Simulation summary

compound; case; functional; remark; oxygen 1s core-level binding energy minus its mean value in the film without defects [eV]
a-GaZnO (Ga:Zn = 2:1); O atom (neighbours Ga at 1.87 Å (which has 5 O), Zn at 1.87 Å (3 O), Zn at 1.93 Å (4 O)), defect-free, quenched sample 2; LAK ΔSCF on r2SCAN geometries; "not checked against measurements; a learned potential made the glass"; -0.53